First-principles data

HSE predicts that a Ge atom occupying a Zn lattice site in zinc silicate phase II (1 in every 8 substituted) (remark: doubtful: it includes the strain energy of another functional's geometry) has a substitution energy of 2.66 eV.
HSE gives a Ca atom occupying a Mg lattice site (13-fold site) in anticotunnite magnesium silicide (1 in every 32 substituted) (remark: doubtful: it includes the strain energy of another functional's geometry) a substitution energy of -0.98 eV.
r²SCAN+D3(BJ) predicts that a Bi atom occupying a Si lattice site (site 1 of 2) in B$_3$Si in Imma (1 in every 16 substituted) has a substitution energy of 2.86 eV.
HSE gives a La atom occupying a Sr lattice site in Sr$_3$ScRhO$_6$ in R$\bar{3}$c (1 in every 12 substituted) (remark: doubtful: it includes the strain energy of another functional's geometry) a substitution energy of 0.24 eV.
GGA-PBEsol gives Ca substituting for La in La2Pt4Ga3Al in P-4m2 (1 in 8) a substitution energy of 0.49 eV.
HSE predicts that Bi substituting for Ti (site 1 of 2) in γ-Ti3O5 in C2/c (1 in 12) (remark: doubtful: the run may have ended in a false, metastable or unconverged electronic or spin state) has a substitution energy of 6.02 eV.
optB88-vdW predicts that a Bi atom occupying a Se lattice site (site 1 of 3) in Pt$_5$S$_5$Se$_3$Te$_2$ in P3m1 (1 in every 9 substituted) (remark: doubtful: it includes the strain energy of another functional's geometry) has a substitution energy of 0.46 eV.
HSE gives a Mg atom occupying a Ni lattice site in Ni$_2$In$_3$ in P$\bar{3}$m1 (1 in every 12 substituted) a substitution energy of 0.85 eV.
GGA-PBEsol gives Na substituting for Sr in SrCaGe in P31m (1 in 9) a substitution energy of 1.03 eV.
GGA-PBEsol predicts that a Nb atom occupying a Ge lattice site in thortveitite-type scandium pyrogermanate (1 in every 6 substituted) has a substitution energy of -1.39 eV.
r²SCAN+D4 gives a Bi atom occupying a Sb lattice site (site 1 of 3) in In$_5$GaP$_3$Sb$_3$ in P3m1 (1 in every 9 substituted) (remark: doubtful: it includes the strain energy of another functional's geometry) a substitution energy of 0.52 eV.
HSE predicts that a Mn atom occupying a Ti lattice site in L12 TiRh$_3$ (1 in every 8 substituted) (remark: doubtful) has a substitution energy of 2.22 eV.
vdW-DF2 gives a Li atom occupying a Zn lattice site (next to 4 Se) in HgZnSeTe in P$\bar{4}$m2 (1 in every 8 substituted) (remark: doubtful: it includes the strain energy of another functional's geometry) a substitution energy of -0.72 eV.
GGA-PBEsol predicts that an As atom occupying an O lattice site in zircon (ZrSiO$_4$) (1 in every 32 substituted) has a substitution energy of 9.07 eV.
MACE-MPA-0 (machine-learned potential) predicts that a Pb atom occupying an Ag lattice site in AgBi$_2$O$_3$F in P2$_1$/m (1 in every 4 substituted) has a substitution energy of -0.64 eV.
r²SCAN+rVV10 gives a Ni atom occupying a Ti lattice site in ZrTiTe$_4$ in P2/m (1 in every 4 substituted) a substitution energy of 2.84 eV.
BEEF-vdW predicts that an Y atom occupying a Ba lattice site in BaCu in R$\bar{3}$m (1 in every 14 substituted) (remark: doubtful: it includes the strain energy of another functional's geometry) has a substitution energy of 0.51 eV.
r²SCAN+SOC gives Se substituting for Br in Rb2PdI2Br4 in I4/mmm (1 in 16) (remark: doubtful: it includes the strain energy of another functional's geometry) a substitution energy of 1.31 eV.
MS-PBEl predicts that a Mo atom occupying a Cu lattice site in infinite-layer CaCuO$_2$ (1 in every 8 substituted) (remark: doubtful: it includes the strain energy of another functional's geometry) has a substitution energy of -0.94 eV.
BEEF-vdW gives a Mo atom occupying a Fe lattice site in MnFe in P$\bar{6}$m2 (1 in every 18 substituted) a substitution energy of 0.61 eV.
HSE gives an I atom occupying a Te lattice site (site 2 of 3) in Sc$_3$SiTe$_2$ in C2/m (1 in every 12 substituted) a substitution energy of 1.05 eV.
r²SCAN+rVV10 gives Mn substituting for V in VNi3Se4 in P-43m (1 in 4) (remark: doubtful: the cells may be in different spin or electronic states, so their differences needn't come from the stated change) a substitution energy of 0.56 eV.
r²SCAN+rVV10 gives a Ti atom occupying a Hf lattice site in c-hafnium(IV) nitride (1 in every 12 substituted) (remark: doubtful: it includes the strain energy of another functional's geometry) a substitution energy of 1.15 eV.
TPSS gives Ag substituting for Nb in C15 NbCr2 in Fd-3m (1 in 8) a substitution energy of 1.48 eV.